DFT results

Formula	Symmetry	System	Functional	Electron affinity (EA) [eV]
In2B2As3Sb	No. 8	(010) face, 9.3 Å thin film	DFT-PBEsol	4.41
ordered In0.25Al0.75P0.5As0.5	No. 8	(010) face, 10.0 Å thin film	DFT (LDA)	4.54
SnIn2SrO6	-	(11-20) thin film, about 11 Å thick, orientation given in the ordered crystal's axes, with selenium in place of the outermost oxygen	hybrid DFT (HSE06)	4.33
Sc4GeO8	C2/m	(110) surface, 8.9 Å film	r²SCAN+D3(BJ)	1.58